Simulation summary

compound	system	method	remark	result
am-InGaZnO4	O atom (bonded to 1 In, 1 Ga and 1 Zn; 3.38 Å from the defect) at interstitial H (charge -1; as a hydroxyl; nearest metals Ga at 2.5 Å, Ga at 2.5 Å, Zn at 2.6 Å, Zn at 3.0 Å and In at 3.3 Å)	DFT-r2SCAN	such values missed their lab check; a learned potential made the glass; it may ionize in a larger cell; metals trap two of the electrons, and in HSE06 such forms are almost never as stable as charge +1; includes a lasting rearrangement of the glass	nuclear quadrupole coupling constant C_Q of ¹⁷O 5.19 MHz; electric field gradient asymmetry parameter 0.70
amorphous In-Ga-Zn oxide (In:Ga:Zn = 5:1:3)	O atom (of a hydroxyl; neighbours Zn at 2.01 Å (which has 4 O), In at 2.17 Å (5 O), In at 2.30 Å (6 O); H at 1.002 Å; 1.0 Å from the defect) at interstitial H (charge +1; as a hydroxyl; nearest metals Zn at 2.2 Å, Ga at 2.5 Å, In at 2.7 Å, In at 2.7 Å and In at 2.7 Å)	DFT-r2SCAN	such values missed their lab check; a learned potential made the glass; the structure isn't a minimum in HSE06	nuclear quadrupole coupling constant C_Q of ¹⁷O -3.89 MHz; electric field gradient asymmetry parameter 0.77
amorphous indium gallium zinc oxide with an atomic ratio of In:Ga:Zn = 5:1:6	O atom (bonded to 3 In and 1 Zn; 3.53 Å from the defect) at interstitial H (charge -1; as a hydroxyl; nearest metals In at 2.2 Å, Zn at 2.4 Å, Zn at 2.5 Å, In at 2.5 Å and In at 2.9 Å)	LAK on r²SCAN geometries	such values missed their lab check; a learned potential made the glass; metals trap two of the electrons, and in HSE06 such forms are almost never as stable as charge +1; includes a lasting rearrangement of the glass	nuclear quadrupole coupling constant C_Q of ¹⁷O 3.06 MHz
amorphous indium gallium zinc oxide with an atomic ratio of In:Ga:Zn = 2:3:1	O atom (bonded to 2 In and 2 Ga; 3.30 Å from the defect) at interstitial H (charge -1; as a hydroxyl; nearest metals Ga at 2.5 Å, In at 2.5 Å, Ga at 2.6 Å, Ga at 3.0 Å and Ga at 3.0 Å)	LAK on r²SCAN geometries	such values missed their lab check; a learned potential made the glass; it may ionize in a larger cell; metals trap two of the electrons, and in HSE06 such forms are almost never as stable as charge +1	nuclear quadrupole coupling constant C_Q of ¹⁷O 3.63 MHz
amorphous In-Ga-Zn oxide (In:Ga:Zn = 10:1:1)	O atom (bonded to 3 In; 3.89 Å from the defect) at an O vacancy (charge 0; the missing O was bonded to 3 In; nearest metals In at 1.8 Å, In at 2.3 Å, In at 2.3 Å, In at 3.1 Å and In at 3.6 Å)	HSE06 on r²SCAN geometries	such values missed their lab check; a learned potential made the glass; it may ionize in a larger cell	nuclear quadrupole coupling constant C_Q of ¹⁷O 5.75 MHz
non-crystalline In-Zn oxide of metal composition In:Zn = 2:1	O atom (bonded to 3 In and 1 Zn; 2.99 Å from the defect) at interstitial H (charge +1; as a hydroxyl; nearest metals Zn at 2.3 Å, In at 2.6 Å, In at 2.7 Å, In at 2.8 Å and In at 2.8 Å)	DFT-r2SCAN	such values missed their lab check; a learned potential made the glass	nuclear quadrupole coupling constant C_Q of ¹⁷O 1.62 MHz; electric field gradient asymmetry parameter 0.78
amorphous indium gallium zinc oxide with an atomic ratio of In:Ga:Zn = 1:1:4	O atom (bonded to 4 Zn at 1.94 to 2.08 Å), defect-free, quenched sample 3	LAK on r²SCAN geometries	such values missed their lab check; a learned potential made the glass	nuclear quadrupole coupling constant C_Q of ¹⁷O 3.65 MHz
amorphous In-Ga-Zn oxide (In:Ga:Zn = 3:1:2)	O atom (bonded to 1 In, 1 Ga and 1 Zn; 3.12 Å from the defect) at interstitial H (charge -1; as a hydroxyl; nearest metals In at 2.6 Å, In at 2.6 Å, Ga at 2.7 Å, Zn at 2.8 Å and In at 3.1 Å)	HSE06 on r²SCAN geometries	such values missed their lab check; a learned potential made the glass; it may ionize in a larger cell; metals trap two of the electrons, and in HSE06 such forms are almost never as stable as charge +1	nuclear quadrupole coupling constant C_Q of ¹⁷O 4.92 MHz